DFT results

## Ca4V3O10 in I4/mmm, No. 139, in the Sr4V3O10 lattice
DFT-PBEsol results
DOS near EF (about ±0.4 eV): 0.327 states/eV per atom
spin polarization P close to the Fermi level: 20.68 %
maximum local spin moment: 0.406 μ_B

## Au6In5 in C2/m, -4.5% uniaxial strain along [100], other dimensions held
DFT-r2SCAN results
DOS near EF (about ±0.4 eV): 0.314 states/eV per atom
strain-induced change in total energy: 22.10 meV per atom
σ (uniaxial, tension positive): -8.097 GPa

## Sn2Se3Te in P-6m2, No. 187
DFT-HSE06 results
DOS near EF (about ±0.4 eV): 0.358 states/eV per atom

## Pb4Zn3Se7 in R3m, No. 160
SOGGA11 results
DOS near EF (about ±0.4 eV): 0.096 states/eV per atom

## Nb3Si5C8 in P3m1
TASK results
DOS near EF (about ±0.4 eV): 0.302 states/eV per atom

## Ga3Al3N4As2 in P3m1, No. 156, in the Ga3Al3N4P2 lattice
DFT-HSE06 results
DOS near EF (about ±0.4 eV): 0.072 states/eV per atom

## Rh2O3(II)-type Fe2O3, under biaxial strain of -2.25% in the (100) plane
DFT-PBEsol results
DOS near EF (about ±0.4 eV): 0.761 states/eV per atom
spin polarization P close to the Fermi level: -77.38 %
maximum local spin moment: 0.936 μ_B
experimental value: unstrained Fe2O3 (α, R-3c): ordered moment = 4.9 μB (for Fe, 4.2 K)

## WN in P63mc, started as P63mc
DFT (LDA) results
DOS near EF (about ±0.4 eV): 0.394 states/eV per atom

## Sc3Sb2Te in C2/m, No. 12, ordered variant in Immm
DFT-r2SCAN results
DOS near EF (about ±0.4 eV): 0.445 states/eV per atom

## TiTa2SnS8 in P2/m, No. 10, in the TiTa2VS8 lattice
r2SCAN+D3(BJ) results
DOS near EF (about ±0.4 eV): 0.368 states/eV per atom
Hill-averaged shear modulus GH: 34.54 GPa
Young's modulus (Voigt–Reuss–Hill average): 86.92 GPa
Poisson's ratio (Voigt–Reuss–Hill average): 0.258

## Sb3Se4 in P63/m, No. 176
optB88-vdW results
DOS near EF (about ±0.4 eV): 0.432 states/eV per atom

## PbGe10C3 in Imm2, No. 44
GFN1-xTB (tight binding) results
DOS near EF (about ±0.4 eV): 0.269 states/eV per atom

## W3Te4 in P63/m, No. 176
DFT-r2SCAN results
DOS near EF (about ±0.4 eV): 0.558 states/eV per atom

## Sc6Bi2SbTe3 in C2/m, -4.5% biaxial strain in the (001) plane
r2SCAN+SOC results
DOS near EF (about ±0.4 eV): 0.523 states/eV per atom
strain-induced change in total energy: 33.57 meV per atom
⟨σ∥⟩ (tension positive): -4.729 GPa

## Sn8Ge7Si in P3m1, No. 156, under biaxial strain of +1.5% in the (11-20) plane
DFT-PBEsol results
DOS near EF (about ±0.4 eV): 0.169 states/eV per atom
strain-induced change in total energy: 3.522 meV per atom
⟨σ∥⟩ (tension positive): 1.446 GPa

## Al3Ga4N4P3 in Imm2, No. 44, uniaxial strain ε = +1.5% along [010]
rev-vdW-DF2 results
DOS near EF (about ±0.4 eV): 0.058 states/eV per atom
strain-induced change in total energy: 1.792 meV per atom
σ (uniaxial, tension positive): 2.610 GPa

## Ni2Pd2Au3In2 in P-1, No. 2, P-1 ordering, 43% unlike pairs
DFT-r2SCAN results
DOS near EF (about ±0.4 eV): 0.454 states/eV per atom
relative energy vs. Cm ordering: -17.62 meV per atom

## Ta6PdSn in P3, No. 143
r2SCAN+SOC results
remark: doubtful: the average over energy may be far from the value at the Fermi level itself, and can even change the other way
DOS near EF (about ±0.4 eV): 0.937 states/eV per atom

## Hf3WSi2C6 in P3m1, No. 156
r2SCAN+rVV10 results
DOS near EF (about ±0.4 eV): 0.308 states/eV per atom

## Mo2Ta2S3Te5 in P3m1, No. 156, in the Mo2V2S3Te5 lattice
DFT-r2SCAN results
DOS near EF (about ±0.4 eV): 0.353 states/eV per atom
spin polarization P close to the Fermi level: -11.07 %
maximum local spin moment: 0.395 μ_B

## W6Si3C2N in P2
DFT-r2SCAN results
DOS near EF (about ±0.4 eV): 0.442 states/eV per atom

## Zn5SnSe4Te2 in Pmm2
DFT-PBEsol results
DOS near EF (about ±0.4 eV): 0.337 states/eV per atom

## CoPd2 in Cmcm, No. 63, AFM ↑↑↓↓
DFT (LDA) results
DOS near EF (about ±0.4 eV): 1.665 states/eV per atom
maximum local spin moment: 1.759 μ_B
E − E(parallel-spin start): 173.7 meV per Co atom

## NbPdSi in Pnma, No. 62
HSE12 results
DOS near EF (about ±0.4 eV): 0.379 states/eV per atom